Computed values

compound	system	method	remark	maximum potential energy along the trajectory relative to the perfect crystal [eV]
SiO₂ (silicon dioxide)	O PKA, α-quartz prototype, PKA CN = 2 (Si), N = 180 atoms, T = 0 K, v_0 along [-0.78 1 -0.22 -0.16], 89° to a PKA→neighbor bond, impact parameter b = 0.8 Å for O 3.5 Å downrange, E_PKA = 13.1 eV, single run	HSE06 on r2SCAN geometries	not checked against measurements	11.27